TaNb2Mo3 (#123)
functional: SevenNet-0 (machine-learned potential)
elastic constant C44: 33.19 GPa
Poisson's ratio (Hill average): 0.422
longitudinal speed of sound in a polycrystal: 5.114 km/s
transverse speed of sound in a polycrystal: 1.881 km/s
elastic Debye temperature: 247.3 K

HfSSe (#12), 2D form, 5-layer slab
functional: r2SCAN
ionization energy: 6.12 eV

Pb2TiSnO6 (#123)
functional: r2SCAN
volume: 12.9 Å³ per atom

TaNb5AsP5 (#1), tellurium replacing arsenic, 1/4 substitution
functional: PBEsol
substitution energy: 1.33 eV

rock-salt neptunium monosulfide, neutral native sulfur interstitial, supercell of 32 atoms
functional: r2SCAN
density of states within about 0.4 eV of the Fermi level: 0.591 states/eV per atom
spin polarisation near the Fermi level: 24.61 %
net spin moment of the cell: 67.58 μB
largest spin moment on one atom: 3.683 μB

ZrSe5 (Cmcm)
functional: PET-OMAD-S+D3(BJ) (machine-learned potential)
remark: without LO-TO splitting
highest zone-center phonon: 301 cm⁻¹

UNCl (P4/nmm)
functional: PBEsol
remark: doubtful
density of states within about 0.4 eV of the Fermi level: 1.633 states/eV per atom
spin polarisation near the Fermi level: 94.23 %

Mg6Pd5Sn (#71), (001) slab, t_film = 13.3 Å
functional: r2SCAN
work function: 4.05 eV

HfAgZn (I4mm)
functional: LDA
remark: doubtful: it includes the strain energy of another functional's geometry
formation energy: -0.09 eV per atom

Cd4ZnSe2Te3 (#160)
functional: PET-OMat-S+D3(BJ) (machine-learned potential)
formation energy: -0.43 eV per atom

IrSn2, (311) surface slab, ~8 Å thick, outermost Sn replaced by Ga
functional: PBEsol
work function: 4.58 eV

Zr2SnPtSe8 (#156), phosphorus replacing selenium (site 3 of 8), 1/32 substitution
functional: optPBE-vdW
substitution energy: 1.69 eV